At the MACE-MPA-0 (machine-learned potential) level, Cu5Hg2Al (I4/mmm) shows an elastic stiffness c44 of 51.65 GPa, a Poisson's ratio νH in the Hill approximation of 0.387, an aggregate compressional wave velocity VP of 3.597 km s⁻¹, an isotropic aggregate VS of 1.544 km s⁻¹ and a Debye temperature derived from elastic moduli of 212.3 K.
At the DFT-PBEsol level, Au2 Cs1 Rb1 S1 Se1 (Amm2, No. 38) shows a calculated minimum vertical band gap of 1.227 eV.
At the DFT-PBEsol level, Co2 Ge2 Pd1 Pt1 (Amm2, No. 38) (at 4.5 GPa) shows a net magnetic moment μ of 0.00 μB/atom.
According to PBEsol+DMFT, B8 Co3 Ni5 (Cm, No. 8) has a largest local d moment surviving at long times in the paramagnet of 0.177 μ_B, a maximum short-time (τ = 0) d-shell moment of 1.422 μ_B and a quasiparticle mass enhancement of 1.271.